Relaxed structures from a DFT study of interstitial O near the interface of SiO2 on Si(110)

They can include metastable forms and reference structures, such as a clean host or a free molecule. Learned potentials proposed many of the starting structures, and made any amorphous part.

A periodic cell (H6O74Si152, charge -2), relaxed in HSE06:
232
Lattice="10.8886 0 0 0 11.5491 0 -0.1241 0.8352 31.0585" pbc="T T T"
Si 1.605 4.207 0.072
Si 1.537 0.382 0.607
Si 7.943 2.198 0.658
Si 2.898 2.316 0.682
Si 7.983 6.101 0.676
Si 2.886 6.087 0.757
Si 1.453 7.922 0.758
Si 2.708 9.908 0.762
Si 6.638 0.252 0.857
Si 6.675 4.167 0.882
Si 6.743 8.084 0.885
Si 8.095 9.979 0.869
Si 0.151 4.159 2.321
Si 9.551 2.293 2.439
Si 0.034 0.366 2.49
Si 9.562 6.023 2.476
Si 10.873 7.982 2.602
Si 4.013 2.26 2.747
Si 4 9.916 2.724
Si 9.586 9.966 2.658
Si 5.32 0.304 2.767
Si 5.389 4.154 2.81
Si 4.064 6.081 2.771
Si 5.383 8.021 2.781
Si 8.201 2.231 4.436
Si 1.255 4.165 4.449
Si 1.306 0.329 4.504
Si 8.195 6.071 4.452
Si 6.814 0.319 4.57
Si 2.634 2.264 4.608
Si 6.843 4.148 4.607
Si 2.644 6.061 4.609
Si 1.304 7.991 4.562
Si 6.842 8.006 4.593
Si 2.632 9.932 4.6
Si 8.18 9.947 4.56
Si 10.859 0.309 6.449
Si 9.5 2.228 6.414
Si 10.857 4.155 6.421
Si 9.495 6.074 6.427
Si 5.423 0.31 6.473
Si 4.055 2.235 6.481
Si 5.436 4.15 6.493
Si 4.061 6.07 6.483
Si 5.429 7.999 6.484
Si 10.848 7.998 6.485
Si 4.059 9.928 6.477
Si 9.507 9.934 6.493
Si 8.138 2.221 8.347
Si 1.345 0.298 8.372
Si 6.77 0.3 8.399
Si 2.701 2.227 8.398
Si 1.333 4.147 8.353
Si 6.778 4.145 8.412
Si 2.704 6.069 8.4
Si 8.131 6.075 8.355
Si 1.343 7.994 8.395
Si 6.77 7.997 8.416
Si 2.706 9.92 8.407
Si 8.13 9.923 8.4
Si -0.023 0.289 10.295
Si 5.413 0.292 10.321
Si 4.051 2.217 10.322
Si 9.502 2.214 10.269
Si -0.029 4.145 10.276
Si 5.415 4.141 10.328
Si 4.056 6.068 10.323
Si 9.499 6.071 10.273
Si -0.019 7.991 10.318
Si 5.418 7.993 10.348
Si 4.055 9.914 10.341
Si 9.505 9.913 10.309
Si 2.675 2.21 12.228
Si 8.139 2.206 12.192
Si 1.325 4.145 12.206
Si 6.783 4.138 12.236
Si 2.695 6.065 12.236
Si 8.143 6.067 12.199
Si 8.155 9.908 12.235
Si 1.326 11.825 12.231
Si 6.784 11.823 12.229
Si 1.331 7.989 12.257
Si 6.781 7.996 12.276
Si 2.697 9.911 12.269
Si 4.063 2.188 14.118
Si 9.517 2.197 14.091
Si -0.031 4.13 14.125
Si 5.405 4.119 14.145
Si 4.077 6.077 14.139
Si 9.496 6.069 14.116
Si 5.415 11.827 14.144
Si -0.023 7.984 14.19
Si 5.415 8.001 14.213
Si 4.032 9.909 14.221
Si 9.492 9.896 14.172
Si -0.027 11.82 14.159
Si 8.207 2.199 16.019
Si 1.456 4.107 15.952
Si 6.785 4.094 16.04
Si 2.708 6.069 16.033
Si 8.066 6.056 15.977
Si 2.767 2.163 16.059
Si 8.072 9.904 16.057
Si 1.317 11.849 16.1
Si 6.779 11.854 16.054
Si 1.289 7.97 16.159
Si 6.694 7.988 16.203
Si 2.663 9.899 16.173
Si 9.493 5.931 17.793
Si 9.63 2.328 17.919
Si 0.17 4.188 17.851
Si 4.123 2.177 17.995
Si 5.46 4.102 17.99
Si 4.024 5.968 17.968
Si 10.664 7.956 18.005
Si 9.403 9.961 17.965
Si -0.055 11.817 18.034
Si 5.456 11.789 17.998
Si 5.266 7.93 18.177
Si 3.98 9.974 18.16
O 8.592 2.761 19.125
O 8.579 5.505 19.103
H 3.225 2.195 19.187
O 0.987 4.325 19.288
O 3.106 5.882 19.325
O 6.419 11.692 19.327
O 6.369 4.12 19.369
O 8.525 10.095 19.357
O 0.854 11.605 19.388
O 3.123 10.302 19.541
O 6.042 7.653 19.617
Si 7.95 4.135 19.702
Si 1.901 5.296 20.217
Si 0.282 7.903 20.288
Si 7.413 10.835 20.267
Si 1.755 10.66 20.352
O 1.06 9.254 20.717
O 1.049 6.551 20.767
H 9.857 7.919 20.951
O 6.634 9.684 21.087
Si 6.086 8.164 21.151
O 8.278 4.131 21.25
O 8.06 11.873 21.315
O 2.469 4.469 21.465
O 1.916 11.444 21.736
O 4.616 8.193 21.835
O 6.979 7.19 22.098
O 3.049 2.061 22.381
O 4.913 3.925 22.35
Si 3.321 3.645 22.543
Si 8.701 4.58 22.727
Si 7.679 0.805 22.818
O 6.59 1.988 22.803
O 9.166 6.137 22.797
Si 2.033 0.945 22.963
O 9.923 3.675 23.222
Si 8.091 7.246 23.306
O 0.659 1.659 23.412
Si 6.05 3.389 23.391
Si 4.435 8.308 23.449
O 8.403 8.842 23.445
O 9.005 1.242 23.59
O 7.324 4.368 23.566
O 6.987 11.123 23.564
O 3.218 9.282 23.796
Si 10.178 2.271 23.999
O 2.91 4.015 24.064
O 4.08 6.847 24.053
O 5.828 8.876 24.059
Si 7.226 9.683 24.216
O 2.621 11.732 24.259
O 0.777 9.986 24.65
O 5.313 3.255 24.825
Si 2.364 10.223 24.805
O 7.829 6.821 24.856
H 0.339 9.177 24.92
Si 3.859 3.749 25.371
O 10.12 2.535 25.581
Si 3.568 6.664 25.594
O 1.978 6.946 25.694
O 7.62 9.919 25.755
O 10.265 7.226 25.902
O 9.102 4.876 26.126
O 3.965 5.186 26.109
Si 8.829 6.462 26.103
O 3.254 2.591 26.285
O 2.865 9.98 26.325
H 6.705 12.238 26.317
O 4.351 7.803 26.416
Si 9.547 3.456 26.815
Si 0.75 6.965 26.763
Si 6.79 10.862 26.803
O 5.324 10.236 26.922
Si 4.085 9.245 27.103
O 8.16 2.828 27.419
O 8.135 7.012 27.45
O 0.632 5.605 27.53
O 1.424 1.12 27.555
Si 2.632 2.181 27.727
O 0.98 8.19 27.784
O 10.55 3.52 28.033
O 7.497 10.809 28.246
O 9.886 11.938 28.356
O 2.124 3.475 28.467
O 3.776 1.422 28.611
O 9.67 9.351 28.598
O 3.913 8.92 28.674
O 5.939 2.812 28.803
Si 7.457 3.352 28.777
Si 0.865 4.521 28.78
O 7.349 4.951 28.753
Si 7.424 6.543 28.821
Si 0.565 12.031 28.759
O 5.93 7.165 28.906
Si 0.345 9.092 28.945
Si 8.939 10.755 28.93
O 1.111 10.515 28.961
O 1.954 5.588 29.627
Si 4.832 2.031 29.67
Si 4.853 8.083 29.705
O 8.251 2.898 30.12
O 8.302 6.976 30.125
O 0.698 1.237 30.178
O 0.145 4.375 30.329
O 0.449 8.496 30.436
O 5.596 0.896 30.542
O 8.827 10.9 30.527
O 5.715 9.139 30.579
O 4.069 2.991 30.711
O 3.958 7.219 30.704
H 3.559 10.698 30.705
H 5.583 5.058 30.819

A periodic cell (H6O74Si152, charge +1, net moment 1 μB), relaxed in HSE06:
232
Lattice="10.8886 0 0 0 11.5491 0 -0.1241 0.8352 31.0585" pbc="T T T"
Si 1.525 4.076 0.532
Si 1.525 0.302 0.629
Si 7.938 2.144 0.643
Si 7.969 6.069 0.646
Si 2.87 6.023 0.692
Si 1.45 7.885 0.667
Si 2.741 9.85 0.72
Si 6.626 0.203 0.845
Si 2.922 2.19 0.781
Si 8.069 9.919 0.807
Si 6.686 4.121 0.861
Si 6.694 8.022 0.869
Si 9.512 2.186 2.443
Si 0.036 4.098 2.431
Si 0.024 0.28 2.497
Si 9.528 6.028 2.453
Si 0.004 7.943 2.545
Si 9.548 9.897 2.618
Si 4.077 6.03 2.708
Si 4.001 9.871 2.706
Si 5.351 0.234 2.776
Si 4.066 2.2 2.8
Si 5.414 4.107 2.792
Si 5.391 7.977 2.786
Si 8.193 2.178 4.449
Si 1.3 0.271 4.504
Si 1.292 4.116 4.466
Si 8.2 6.026 4.454
Si 1.301 7.954 4.525
Si 6.825 0.259 4.58
Si 2.644 2.19 4.619
Si 6.845 4.113 4.604
Si 2.661 6.026 4.56
Si 6.836 7.959 4.604
Si 2.643 9.879 4.587
Si 8.192 9.882 4.553
Si -0.025 0.256 6.449
Si 9.504 2.187 6.413
Si 10.858 4.108 6.417
Si 9.502 6.041 6.422
Si 5.432 0.259 6.477
Si 4.062 2.194 6.49
Si 5.44 4.106 6.488
Si 4.061 6.034 6.459
Si -0.025 7.951 6.465
Si 5.433 7.952 6.492
Si 4.06 9.888 6.471
Si 9.511 9.887 6.486
Si 8.144 2.181 8.345
Si 1.339 4.116 8.345
Si 8.141 6.034 8.35
Si 1.346 0.266 8.37
Si 6.777 0.265 8.398
Si 2.708 2.185 8.401
Si 6.78 4.115 8.406
Si 2.711 6.03 8.381
Si 1.347 7.963 8.383
Si 6.773 7.964 8.419
Si 2.713 9.88 8.401
Si 8.14 9.879 8.395
Si 4.057 2.191 10.322
Si 9.506 2.189 10.265
Si -0.022 4.111 10.267
Si 5.423 4.108 10.323
Si 4.061 6.042 10.309
Si 9.504 6.046 10.268
Si -0.011 7.958 10.309
Si 5.425 7.959 10.347
Si 4.059 9.889 10.335
Si 9.51 9.886 10.305
Si -0.017 11.804 10.292
Si 5.422 11.806 10.318
Si 2.682 2.182 12.224
Si 8.144 2.182 12.186
Si 1.333 4.124 12.194
Si 6.788 4.119 12.231
Si 2.702 6.039 12.223
Si 8.149 6.041 12.191
Si 1.336 7.968 12.249
Si 8.161 9.881 12.229
Si 1.331 11.806 12.225
Si 6.79 11.803 12.225
Si 6.786 7.976 12.273
Si 2.703 9.884 12.262
Si 4.07 2.174 14.113
Si 9.524 2.185 14.082
Si -0.023 4.113 14.112
Si 5.411 4.101 14.14
Si 4.083 6.061 14.128
Si 9.502 6.053 14.106
Si -0.022 11.802 14.15
Si 5.42 11.808 14.136
Si -0.017 7.963 14.181
Si 5.42 7.982 14.205
Si 4.038 9.894 14.212
Si 9.499 9.881 14.164
Si 1.463 4.098 15.938
Si 8.212 2.19 16.007
Si 6.788 4.085 16.036
Si 8.07 6.043 15.961
Si 2.716 6.057 16.022
Si 8.076 9.892 16.041
Si 6.789 11.847 16.038
Si 2.773 2.153 16.052
Si 1.297 7.958 16.149
Si 1.326 11.84 16.082
Si 6.701 7.978 16.191
Si 2.667 9.887 16.156
Si 0.172 4.186 17.835
Si 9.499 5.931 17.778
Si 9.636 2.324 17.904
Si 9.415 9.958 17.943
Si 4.126 2.17 17.989
Si 5.462 4.094 17.992
Si 4.032 5.964 17.962
Si 10.671 7.952 17.991
Si -0.049 11.815 18.012
Si 5.463 11.787 17.978
Si 3.991 9.971 18.136
Si 5.271 7.928 18.16
O 8.596 2.755 19.106
O 8.577 5.504 19.08
H 3.221 2.176 19.175
O 0.989 4.333 19.267
O 3.104 5.893 19.311
O 8.538 10.095 19.332
O 6.432 11.697 19.3
O 6.376 4.113 19.367
O 0.866 11.61 19.358
O 3.135 10.302 19.511
O 6.052 7.672 19.6
Si 7.96 4.132 19.684
Si 1.895 5.308 20.198
Si 7.433 10.847 20.237
Si 0.289 7.918 20.277
Si 1.77 10.669 20.321
O 1.074 9.267 20.696
O 1.044 6.56 20.754
H 9.86 7.945 20.935
Si 6.086 8.199 21.125
O 6.663 9.706 21.079
O 8.315 4.134 21.23
O 8.087 11.889 21.279
O 2.457 4.478 21.447
O 1.953 11.479 21.688
O 4.612 8.259 21.8
O 6.955 7.228 22.103
O 4.916 3.967 22.326
O 3.076 2.082 22.389
Si 3.327 3.671 22.517
O 6.589 2.014 22.739
Si 8.711 4.61 22.701
Si 7.685 0.841 22.765
O 9.158 6.172 22.781
Si 2.033 0.968 22.918
O 9.939 3.737 23.244
Si 6.059 3.41 23.34
Si 8.075 7.266 23.288
O 0.669 1.708 23.371
Si 4.433 8.356 23.407
O 7.333 4.388 23.538
O 8.411 8.864 23.462
O 7.008 11.166 23.54
O 8.998 1.299 23.551
O 0.148 10.136 23.748
O 3.202 9.306 23.791
H 10.28 9.534 23.801
Si 10.186 2.302 23.949
O 2.926 4.054 24.045
O 4.109 6.881 24.001
O 5.815 8.933 24.046
Si 7.214 9.73 24.197
O 2.574 11.752 24.239
O 5.335 3.255 24.788
O 7.817 6.839 24.844
Si 2.403 10.257 24.822
O 0.815 9.851 24.984
Si 3.899 3.79 25.322
Si 3.602 6.682 25.531
O 10.118 2.53 25.56
O 2.003 6.914 25.636
O 7.607 9.963 25.742
O 10.272 7.116 25.93
O 9.027 4.857 26.126
O 4.027 5.22 26.074
Si 8.796 6.455 26.083
H 6.617 0.707 26.296
O 3.272 2.674 26.291
O 2.93 10.062 26.335
O 4.352 7.825 26.379
Si 9.466 3.428 26.737
Si 0.801 7.039 26.702
Si 6.782 10.892 26.797
O 5.364 10.204 27.038
Si 4.098 9.245 27.1
O 8.153 2.775 27.438
O 8.118 7.019 27.435
O 1.402 1.296 27.595
Si 2.668 2.284 27.721
O 0.884 5.785 27.701
O 1.023 8.31 27.663
O 10.498 3.594 27.975
O 7.525 10.9 28.228
O 9.905 12.022 28.381
O 2.192 3.635 28.48
O 9.709 9.422 28.529
O 3.765 1.499 28.621
Si 0.811 4.467 28.594
O 7.41 4.934 28.749
O 3.857 8.852 28.654
Si 7.481 3.338 28.797
Si 7.422 6.53 28.796
Si 0.387 9.17 28.847
Si 0.581 12.107 28.766
O 5.958 2.834 28.893
O 5.908 7.1 28.89
O 1.145 10.599 28.941
Si 8.963 10.807 28.897
Si 4.816 2.056 29.706
Si 4.763 7.954 29.651
O 8.325 2.898 30.123
O 8.293 6.978 30.103
O 0.715 1.311 30.196
O 0.578 4.835 30.156
O 0.515 8.487 30.308
O 3.773 6.96 30.461
O 8.847 10.881 30.504
O 5.518 0.886 30.573
H 3.568 10.693 30.647
O 4.012 3.027 30.721
O 5.515 8.957 30.667
H 5.596 5.007 30.796

A periodic cell (H6O73Si152), relaxed in r2SCAN:
231
Lattice="10.8886 0 0 0 11.5491 0 -0.1241 0.8352 31.0585" pbc="T T T"
O 2.297 5.035 0.083
Si 1.326 3.807 0.492
Si 1.485 0.267 0.604
Si 7.921 2.219 0.603
Si 7.983 6.117 0.639
Si 3.094 6.321 0.651
Si 1.444 7.951 0.656
Si 2.732 9.882 0.706
Si 2.886 2.103 0.792
Si 6.663 4.187 0.837
Si 6.632 0.273 0.856
Si 6.807 8.14 0.86
Si 8.129 10.04 0.868
Si 9.479 2.204 2.439
Si 0.039 0.331 2.51
Si 10.875 4.114 2.457
Si 9.521 6.064 2.459
Si 0.02 7.971 2.549
Si 4.121 6.081 2.729
Si 5.425 8.032 2.744
Si 4.003 9.901 2.693
Si 9.6 9.944 2.654
Si 5.343 0.278 2.777
Si 4.037 2.218 2.801
Si 5.399 4.128 2.773
Si 1.311 0.304 4.52
Si 8.175 2.197 4.458
Si 1.289 4.142 4.47
Si 8.185 6.058 4.46
Si 1.309 7.98 4.535
Si 6.814 0.275 4.587
Si 2.641 2.228 4.638
Si 6.834 4.128 4.592
Si 2.664 6.062 4.555
Si 6.842 7.997 4.59
Si 2.646 9.912 4.582
Si 8.199 9.918 4.564
Si 9.502 2.204 6.419
Si 10.851 4.138 6.423
Si 9.493 6.06 6.43
Si 5.423 0.282 6.488
Si 10.86 0.285 6.461
Si 4.064 2.216 6.505
Si 5.438 4.134 6.49
Si 4.059 6.051 6.462
Si 5.427 7.98 6.482
Si 10.855 7.977 6.471
Si 4.055 9.905 6.478
Si 9.512 9.909 6.501
Si 1.343 0.278 8.385
Si 6.772 0.278 8.41
Si 2.699 2.207 8.414
Si 8.136 2.203 8.355
Si 1.333 4.129 8.357
Si 6.777 4.128 8.413
Si 2.704 6.05 8.388
Si 8.13 6.057 8.364
Si 1.342 7.972 8.391
Si 6.766 7.977 8.42
Si 2.702 9.899 8.409
Si 8.13 9.9 8.407
Si 4.048 2.198 10.337
Si 9.498 2.194 10.28
Si -0.035 4.126 10.283
Si 5.412 4.122 10.331
Si 4.053 6.048 10.319
Si 9.495 6.053 10.285
Si -0.022 7.971 10.32
Si 4.05 9.894 10.346
Si 9.502 9.892 10.318
Si -0.028 11.818 10.307
Si 5.408 11.82 10.329
Si 5.413 7.973 10.353
Si 2.668 2.191 12.241
Si 8.132 2.186 12.204
Si 1.319 4.125 12.215
Si 6.777 4.118 12.243
Si 2.688 6.046 12.235
Si 8.135 6.047 12.213
Si 8.147 9.888 12.243
Si 1.32 11.807 12.246
Si 6.777 11.804 12.239
Si 1.325 7.969 12.263
Si 6.774 7.976 12.285
Si 2.69 9.891 12.278
Si 4.054 2.171 14.135
Si 9.506 2.178 14.11
Si -0.041 4.111 14.138
Si 9.485 6.046 14.134
Si 4.07 6.056 14.142
Si 5.398 4.1 14.156
Si -0.038 7.963 14.197
Si 5.408 7.98 14.226
Si 4.026 9.888 14.233
Si 9.483 9.878 14.181
Si -0.036 11.8 14.176
Si 5.404 11.809 14.152
Si 8.192 2.182 16.042
Si 1.437 4.09 15.974
Si 8.062 6.032 16.005
Si 2.696 6.05 16.034
Si 2.747 2.147 16.072
Si 6.767 4.077 16.062
Si 8.062 9.891 16.067
Si 1.308 11.826 16.12
Si 6.762 11.836 16.066
Si 1.279 7.949 16.163
Si 6.695 7.968 16.216
Si 2.654 9.872 16.186
Si 9.482 5.915 17.834
Si 9.614 2.312 17.947
Si 0.159 4.173 17.884
Si 4.089 2.154 18.015
Si 5.422 4.083 18.006
Si 4.007 5.964 17.972
Si 10.657 7.948 18.014
Si 9.396 9.951 17.973
Si 5.415 11.763 17.997
Si -0.063 11.805 18.058
Si 5.283 7.898 18.196
Si 3.97 9.927 18.176
O 8.567 5.49 19.15
H 3.185 2.168 19.205
O 8.565 2.741 19.151
O 0.985 4.311 19.324
O 3.063 5.937 19.319
O 6.38 11.663 19.326
O 6.333 4.108 19.387
O 8.513 10.079 19.367
O 0.849 11.589 19.42
O 6.069 7.592 19.634
O 3.097 10.222 19.562
Si 7.913 4.116 19.72
Si 1.885 5.321 20.227
Si 0.247 7.903 20.297
Si 7.382 10.811 20.258
Si 1.745 10.628 20.369
O 1.006 6.552 20.798
O 1.003 9.254 20.8
H 9.804 7.919 20.931
O 6.631 9.651 21.096
Si 6.138 8.111 21.164
O 8.194 4.096 21.284
O 7.993 11.879 21.302
O 2.503 4.533 21.481
O 1.951 11.412 21.76
O 4.681 8.113 21.886
O 7.083 7.171 22.111
O 3.062 2.102 22.319
O 4.947 3.96 22.395
Si 3.348 3.68 22.534
Si 8.702 4.568 22.722
O 9.264 6.097 22.745
Si 7.634 0.771 22.815
Si 2.076 0.979 22.924
O 6.617 2.013 22.907
O 9.889 3.605 23.209
Si 8.256 7.272 23.263
O 0.67 1.632 23.383
Si 6.078 3.435 23.447
O 8.489 8.895 23.362
O 9.021 1.106 23.548
Si 4.503 8.282 23.49
O 6.912 11.081 23.539
O 7.351 4.426 23.632
O 3.398 9.391 23.835
H 0.493 9.761 23.784
Si 10.153 2.183 23.932
O 2.912 4.001 24.069
O 3.97 6.868 24.092
O 5.944 8.727 24.12
Si 7.283 9.657 24.184
O 2.683 11.822 24.249
O 0.888 9.856 24.654
Si 2.442 10.304 24.773
O 5.331 3.323 24.888
O 8.215 6.934 24.869
Si 3.854 3.788 25.383
O 10.039 2.404 25.534
Si 3.393 6.66 25.603
O 1.77 6.776 25.678
O 7.729 9.955 25.71
O 9.197 4.836 26.064
O 3.881 5.215 26.149
Si 9.147 6.466 26.132
H 6.698 0.705 26.209
O 3.243 2.646 26.33
O 2.832 10.135 26.339
O 4.093 7.826 26.464
Si 9.438 3.363 26.688
O 5.363 10.185 26.711
Si 6.809 10.88 26.698
Si 0.552 6.896 26.765
Si 4.05 9.333 27.042
O 8.054 2.851 27.369
O 8.367 7.016 27.448
O 1.38 1.234 27.58
O 0.8 8.252 27.625
Si 2.63 2.237 27.756
O 10.479 3.418 27.913
O 0.755 5.733 27.893
O 7.428 10.885 28.194
O 9.84 11.997 28.304
O 2.128 3.574 28.532
O 4.01 9.124 28.645
O 9.574 9.407 28.619
O 3.734 1.457 28.654
Si 7.395 3.422 28.74
Si 0.692 4.321 28.65
O 7.306 5.022 28.67
Si 0.514 12.06 28.732
O 5.877 2.894 28.849
Si 7.521 6.611 28.756
O 6.079 7.364 28.775
Si 0.263 9.124 28.86
O 1.054 10.539 28.891
Si 8.865 10.835 28.897
Si 5.014 8.279 29.596
Si 4.796 2.069 29.708
O 8.257 2.978 30.056
O 8.369 6.953 30.109
O 0.646 1.254 30.171
O 0.269 4.452 30.213
O 0.479 8.46 30.321
O 5.854 9.299 30.52
O 8.798 11.03 30.493
O 5.558 0.923 30.557
O 4.125 7.37 30.581
H 3.557 10.715 30.627
O 3.984 3.024 30.733
H 5.579 5.078 30.764
